{"compound": "gaseous HfI(NMe2)2⁺", "system": "singlet, cation of: bis(dimethylamido)iodohafnium", "method": "ωB97X-D3(BJ)", "q_Hirshfeld(Hf) [e]": 0.89, "q_Hirshfeld(I) [e]": -0.04, "q_min (Hirshfeld, one NMe2 ligand) [e]": 0.06, "maximum Hirshfeld charge among the dimethylamido ligands [e]": 0.09}
{"compound": "Mo(C2H5)(ads) → Mo(ads) + C2H5(ads) on Mo(110)", "method": "r2SCAN+rVV10//rev-vdW-DF2", "remark": "the same calculation in rev-vdW-DF2 missed its lab check", "reaction barrier measured from the adsorbed reactant [eV]": 0.15}
{"compound": "silicon (100) surface, 2×1 dimer reconstruction, with one hydrogen atom on each dimer atom", "system": "reaction Si-H* + HfCl4 → Si-HfCl3* + HCl, 1.18 nm² cell", "method": "rev-vdW-DF2//r2SCAN+rVV10", "remark": "not checked against measurements", "energy change of reaction from isolated reactants to adsorbed products [eV]": 1.01, "overall reaction energy, separated reactants to separated products [eV]": 1.35, "desorption energy of the gaseous by-product [eV]": 0.34}
{"compound": "gaseous IrF2⁺", "system": "quintet, cation of: iridium difluoride", "method": "B2GP-PLYP-D3(BJ)//ωB97X-D3(BJ)", "remark": "the singlet is spin-contaminated, so the true gap may differ much", "ΔE(quintet → singlet) excluding zero-point energy [eV]": 0.62}
{"compound": "wurtzite AlN with Gd on 33.3% of the cation sites", "system": "stress-free, one quasi-random Al32Gd16N48 cell, single domain", "method": "r2SCAN+rVV10", "remark": "this method missed its lab check", "piezo coefficient d33 [pm/V]": 14.3, "piezo coefficient d31 [pm/V]": -6.7, "piezo coefficient d15 [pm/V]": -6.9, "film piezoelectric modulus d33,f under substrate clamping, along c [pm/V]": 7.61}
{"compound": "gas-phase dissociation HfMeCl2 → HfCl2 + CH3", "method": "ωB97M-V//ωB97X-D3(BJ)", "remark": "not checked against measurements", "bond dissociation energy D_0 [eV]": 3.03}
{"compound": "gaseous GeHEt3", "method": "PBE0-D3(BJ)", "dipole moment μ [D]": 0.58, "HOMO energy, E_HOMO [eV]": -7.57, "calculated H-L gap [eV]": 7.39, "zero-point correction [kJ/mol]": 536.3, "S°_298 [J/(mol K)]": 436, "harmonic wavenumber of the strongest infrared band [cm-1]": 2076}
{"compound": "trinickel aluminide", "space_group": "No. 221", "system": "interstitial Cl diffusion, under 1 bar of Cl2, as if the solution stayed dilute and no compound formed", "method": "r2SCAN+rVV10 + harmonic transition-state theory on rescaled r2SCAN geometries and vibrations", "remark": "not checked against measurements; run without spin, though r2SCAN would give the crystal moments; the small cell strains the interstitial, raising its energy; the small cell strains the saddle, raising its energy", "common logarithm of the permeability coefficient in atoms per metre per second at 100 °C": -53.1, "common logarithm of the permeability coefficient in atoms per metre per second at 400 °C": -21.6, "common logarithm of the permeability coefficient in atoms per metre per second at 800 °C": -6.9}
{"compound": "gas-phase reaction SiH3(NSi2H6) + HF → SiH3F + disilazane", "system": "NSi2H6: disilylamido", "method": "PBE0-D3(BJ)", "remark": "not checked against measurements", "heat of reaction at 298 K (ΔH, negative if exothermic) [kJ/mol]": -59.0, "ΔS(298 K, 1 bar) for the reaction [J/(mol K)]": 19}
{"compound": "single Al interstitial in silicon-rich amorphous SiN:H with 13% H content", "system": "charge +1, mean over cells", "method": "DD-PBE0 on r2SCAN geometries", "remark": "not checked against measurements; the glass is a bond-switching model", "activation barrier for moving 10 Å from the ground-state site [eV]": 3.35}
{"compound": "α-cristobalite SiO2(101) with 4.9 single silanols per nm²", "system": "Si atom (in a molecule with no bond to the surface; bonded to 3 H and N) of intact adsorbed SiH3(NiPr2), coverage 0.61 per nm²", "method": "r2SCAN ΔSCF on r2SCAN+rVV10 geometries", "remark": "not checked against measurements", "ΔBE(Si 2p3/2) vs. Si bonded to 3 H and N in SiH3(NiPr2)(g) [eV]": 0.33, "initial-state part of the Si 2p3/2 shift (relative to Si bonded to 3 H and N in gaseous SiH3(NiPr2)) [eV]": 0.96, "final-state (screening) part of the Si 2p3/2 shift (relative to Si bonded to 3 H and N in gaseous SiH3(NiPr2)) [eV]": -0.63}
{"compound": "CH4-adsorbed hydroxylated anatase TiO2 (001) surface, 4.7 terminal OH groups/nm²", "system": "coverage 0.78 per nm², intact", "method": "RPA@PBEsol//r2SCAN+rVV10", "remark": "not checked against measurements; the real surface's reconstruction is left out", "electronic adsorption energy ΔE_ads, exothermic negative [eV]": -0.13}
{"compound": "clean (100) surface of TiN", "system": "recoil ejection of N from the surface, kick 25° from the outward normal at a random open azimuth to the N atom, which has 5 N-Ti bonds to the surface and is outermost, 0.71 nm² cell at 0 K", "method": "r2SCAN molecular dynamics", "remark": "not checked against measurements", "energy threshold for recoil-induced ejection (E_thr) [eV]": 11.4, "threshold recoil energy as a multiple of the removal energy without relaxation": 1.36}
{"compound": "isolated slab with 4 metal-atom layers built from bulk P21/c ZrO2 in the (001) orientation", "system": "with 2 H2O taken up on each face per 27 Å² cell", "method": "LDA on r2SCAN+rVV10 geometries", "remark": "not checked against measurements; sensitive to the arrangement of H", "abs. face-to-face vacuum-level offset [eV]": 0.00}
{"compound": "H_i defect in amorphous In-Zn oxide, cation ratio In:Zn = 1:3", "system": "Fermi level at the conduction band minimum, against ½H2", "method": "HSE06 (relaxed in HSE06)", "remark": "a learned potential made the glass; the activation energy is too high, to judge by measurements", "std. dev. over samples of the combined lowest formation energy and long-range migration barrier, charge +1 [eV]": 0.11}
{"compound": "HfRuP", "space_group": "P-62m", "system": "r2SCAN structure", "method": "HSE06", "ρ₀λ product along a (constant mean free path approximation) [×10⁻¹⁶ Ω m²]": 29.3, "ρ₀λ product along c (constant mean free path approximation) [×10⁻¹⁶ Ω m²]": 11.5, "ρλ (constant λ, from direction-averaged σ) [×10⁻¹⁶ Ω m²]": 19.3}
{"compound": "aluminum antimonide", "system": "Fe_i", "method": "HSE06", "remark": "a lower state may be missing; spin-orbit coupling matters here, and is left out; less sure for a partly filled d or f shell; a charge may not be stable; this method missed its lab check", "acceptor level (0/-) above E_v [eV]": 1.74, "acceptor level (0/-) below E_c [eV]": 0.01}
{"compound": "gas-phase ion-pair formation e⁻ + ZrCl3(OMe) → ZrCl3⁻ + OCH3⁺ (rearranged) + e⁻", "method": "B2GP-PLYP-D3(BJ)//ωB97X-D3(BJ)", "remark": "not checked against measurements; a ground state's spin is unsure; spin-contaminated", "thermochemical reaction threshold ΔE(0 K) [eV]": 10.99}
{"compound": "aluminum- and phosphorus-doped TiO2 anatase (1 Al and 1 P in place of titanium in 8 formula units)", "system": "lowest arrangement found, stress-free", "method": "HSE06 on r2SCAN+rVV10 geometries", "remark": "the same calculation in r2SCAN+rVV10 missed its lab check; these methods wrongly put other TiO2 phases below rutile", "E − E_rutile [meV per formula unit]": -82.3}
{"compound": "atomic Cl adsorbed on diamond(100)-(2×1), with one H on each dimer atom", "system": "coverage 0.99 per nm²", "method": "r2SCAN+rVV10", "remark": "the gap nearly closes, so it's sensitive to the cell and method", "shortest bond from adsorbate Cl to surface H [Å]": 1.94}
{"compound": "HfSiO4", "space_group": "I41/amd", "system": "La on Si's site", "method": "r2SCAN with HSE06 band edges", "remark": "less sure for a partly filled d or f shell; an unsure finite-size correction; the host's gap may be too narrow; this method missed its lab check", "transition level (3+/+) above E_v [eV]": 0.70, "transition level (3+/+) below E_c [eV]": 6.54}
{"compound": "an adlayer of Al(CH3) on Al-terminated θ-CuAl2(001)", "system": "1.46 nm² cell", "method": "r2SCAN+rVV10//rev-vdW-DF2", "remark": "not checked against measurements; the surface itself rearranges; lies above a mixture of thinner and denser layers in rev-vdW-DF2", "ΔE_f per adsorbate at 2.7 nm^-2 vs. Al(s), CH4(g), H2(g), mean [eV]": 0.33, "ΔE_f per adsorbate at 4.1 nm^-2 vs. Al(s), CH4(g), H2(g), mean [eV]": 0.22}
{"compound": "unsupported 6-cation-layer HfO2 (110) slab cleaved from the tetragonal P42/nmc phase", "system": "indexed on a 3.6 × 3.6 × 5.2 Å cell, with 2 × (O replaced by 2 F) on each face per 26 Å² cell", "method": "r2SCAN+rVV10", "remark": "not checked against measurements; it may have no barrier to the lower form; only metastable", "interlayer spacing between cation layers 1 and 2 (numbered from the surface, averaged over both faces) [Å]": 2.668, "interlayer spacing between cation layers 2 and 3 (numbered from the surface, averaged over both faces) [Å]": 2.474, "interlayer spacing between cation layers 3 and 4 (numbered from the surface, averaged over both faces) [Å]": 2.533}
{"compound": "indium(III) antimonide", "system": "C_i", "method": "r2SCAN+rVV10", "remark": "a lower state may be missing; the spin is unsure", "unpaired-spin count for q = +1": 1, "m_loc(C), q = +1, PAW-sphere projection [μ_B]": 0.39}